HSE06 run on B2 ScZn (Pm-3m) finished: density of states within about 0.2 eV of the Fermi energy = 0.585 states/eV per atom
PBEsol run on Al3As2Sb (#156) (remark: doubtful) finished: static dielectric constant = 12
PBEsol run on Pb2AlNbO6 (#123) finished: incompressibility = 186 GPa
HISS run on beta-As2Te3 (#166), +1.6% equibiaxial strain in (0001) finished: calculated band gap = 0.5 eV [lab value: unstrained As2Te3 (monoclinic, C2/m): band gap 1.0 eV (0 K)]
TASK run on ordered Hg0.25Cd0.25Zn0.5Se (#25) finished: directional harmonic mean hole mass ⟨1/mh*⟩⁻¹ = 0.312 mₑ
PBEsol run on NiGe (#198) (remark: without LO-TO splitting) finished: ω_max(Γ) = 246 cm⁻¹
optB86b-vdW run on Si2CGe (#25), [010] axis strained uniaxially by -0.75% finished: cell volume per atom = 16 A^3/atom
PBEsol run on Hf2ZrIn3 (#65) finished: cell volume per atom = 21 A^3/atom
r²SCAN run on ordered GaP0.2As0.4Sb0.4 (#44) finished: frequency of the lowest Γ-point optical mode (negative values denote imaginary frequencies) = 55.63 cm⁻¹, orientation-averaged phonon thermal conductivity at 300 K = 21.38 W m⁻¹ K⁻¹, average κL at 300 K (isotopically pure) = 21.87 W m⁻¹ K⁻¹
PET-OMAD-S (machine-learned potential) run on PtAuAl2 (#225) finished: frequency of the lowest Γ-point optical mode (negative values denote imaginary frequencies) = 65.95 cm⁻¹
r²SCAN+rVV10 run on TaSeS (#10), cell parameters taken from PtSeS finished: average nearest-neighbour interatomic distance = 2.527 Å, avg. NN distance at the Ta site (6 neighbors) = 2.549 Å
PET-MAD-S 1.6 (machine-learned potential) run on In2S2Te (I41md) finished: isotropic shear modulus μ (Hill approximation) = 12.16 GPa, Hill-averaged Young's modulus = 30.04 GPa, elastic constant C11 = 39.03 GPa, elastic constant C12 = 9.73 GPa, elastic constant C13 = 10.26 GPa, elastic constant C33 = 32.50 GPa